Calculations on Ti on Pt's site in PtN2 in Pa-3 with r²SCAN, against HSE06's band edges yield an acceptor charge transition level referenced to the VBM of 1.48 eV and a min(E_T − E_V, E_C − E_T) for the deepest defect level of 0.97 eV.
Calculations on an interstitial F atom (F(i)) in Ag2CdGeTe3Se in Cm with a hydrogen-like model (on r²SCAN+rVV10's band mass) (remark: a hydrogen-like estimate) yield an acceptor charge transition level referenced to the VBM of 0.04 eV and a min(E_T − E_V, E_C − E_T) for the deepest defect level of 0.04 eV.
Calculations on Ti replacing W (TiW) in 2H-WS2 in P63/mmc with r²SCAN+rVV10, against HSE06's band edges yield an acceptor charge transition level referenced to the VBM of 0.34 eV and a min(E_T − E_V, E_C − E_T) for the deepest defect level of 0.73 eV.
With r²SCAN+rVV10, against HSE06's band edges, we obtain for Cr on Sb's site in BiSb7Te12 in C2/m an acceptor charge transition level referenced to the VBM of 0.40 eV and a min(E_T − E_V, E_C − E_T) for the deepest defect level of 0.08 eV.